| compound | functional | Mo-H distance in the transition state (breaking bond) [Å] | magnitude of the transition state's imaginary frequency (rigid slab) [cm-1] | net Bader charge on the adsorbate in the transition state [e] | zero-point correction to the forward barrier [eV] |
|---|---|---|---|---|---|
| reaction MoH2Cp2* → MoHCp2* + H* on Si-terminated Mo5Si3(110) | rev-vdW-DF2 | 2.42 | 634 | -0.06 | -0.08 |